Computed values

Formula & Symmetry & Case & Method & Remark & Formation enthalpy [eV atom⁻¹] \\
\hline
CSe2 & Pa-3 & - & PET-OMat-S (machine-learned potential) & doubtful: it includes the strain energy of another functional's geometry & 0.66 \\
Cd$_5$ZnS$_5$Te & P3m1, no. 156 & - & PBEsol & - & -0.56 \\
B$_4$NPSb$_2$ & R3m, no. 160 & - & r2SCAN & - & 0.43 \\
BeCdGe$_2$As$_4$ & I$\bar{4}$, no. 82 & - & r2SCAN & - & -0.16 \\
PtRuGeSi & Pm, no. 6 & - & r2SCAN & - & -0.54 \\
ordered Mn$_8$Sn$_{0.5}$Ge$_{0.5}$ & C2/m, no. 12 & - & PBEsol & - & 0.00 \\
Mg$_2$Al$_2$CdS$_6$ & C2/m, no. 12 & - & BEEF-vdW & - & -1.12 \\
SrNb$_2$O$_5$ & Cmmm, no. 65 & - & r2SCAN & - & -3.00 \\
ordered In$_{0.6}$Ga$_{0.4}$N & I$\bar{4}$m2, no. 119 & - & SevenNet-l3i5 (machine-learned potential) & - & -0.13 \\
orthorhombic Al$_{2}$Cu$_{2}$PtRu & Fmm2 & - & HSE06 & - & -0.14 \\
HfPt$_4$Se$_7$Te$_3$ & P3m1, no. 156 & - & HSE06 & doubtful: it includes the strain energy of another functional's geometry & -0.68 \\
La$_3$Au$_3$Bi$_2$AsH$_3$ & R3, no. 146 & - & SCAN & - & -0.85 \\
ordered Si$_{0.5}$Ge$_{0.5}$ & I$\bar{4}$m2, no. 119 & - & revTPSS & doubtful: it includes the strain energy of another functional's geometry & 0.19 \\
Mg$_3$HgZn$_2$S$_6$ & P1, no. 1 & P1 site ordering, fraction of unlike pairs = 50% & r2SCAN & doubtful: it includes the strain energy of another functional's geometry & -1.18 \\
SrWF$_6$ & Fm$\bar{3}$m, no. 225 & - & PBEsol & - & -2.87 \\
CdAl$_4$P$_4$Se & R3m, no. 160 & - & PBEsol & - & -0.54 \\
BaAl$_2$ZrO$_6$ & P4/mmm, no. 123 & - & PBEsol & - & -2.94 \\
ordered Sn$_3$PbTe$_{0.5}$Se$_{3.5}$ & I4/mmm, no. 139 & - & PET-OMAD-S (machine-learned potential) & - & -0.43 \\
ordered Sr$_{0.5}$Ca$_{0.5}$Co$_2$C$_2$ & I422, no. 97 & - & HSE06 & - & 0.46 \\
TaNb$_2$Ru$_8$Co & Cm, no. 8 & - & r2SCAN & - & -0.14 \\
Nb$_3$Mo$_2$CrC$_2$N$_4$ & Cm, no. 8 & - & r2SCAN+rVV10 & - & -0.61 \\
ScBr$_2$I & P6$_3$/mmc, no. 194 & - & r2SCAN & - & -1.41 \\
VNi$_2$Si$_2$ & I4/mmm, no. 139 & - & LDA & doubtful: it includes the strain energy of another functional's geometry & -0.44 \\
NbCoNiAl & P$\bar{4}$3m, no. 215 & - & PBEsol & - & -0.43 \\
Sr$_2$CoPd$_3$Zn$_4$ & P$\bar{4}$m2, no. 115 & - & PBEsol & - & -0.34 \\
Zr$_4$SiN$_5$ & R$\bar{3}$m, no. 166 & - & PBEsol & - & -1.50 \\
SnHg$_5$Se$_3$TeS$_2$ & Cm, no. 8 & - & r2SCAN & doubtful: it includes the strain energy of another functional's geometry & -0.17 \\
Ti$_3$Mo & I4/mmm, no. 139 & - & PBEsol & - & 0.05 \\
MnNi$_6$Zn & P$\bar{6}$m2, no. 187 & - & WC & doubtful: it includes the strain energy of another functional's geometry & -0.10 \\
La2Zr2Se7 & Fd-3m & - & PBEsol & - & -1.52 \\
ZrPd$_2$Cu & I4/mmm, no. 139 & - & LDA & doubtful: it includes the strain energy of another functional's geometry & -0.63 \\
Ge$_5$MoRh$_4$ & P4/mmm, no. 123 & - & LDA & - & -0.29 \\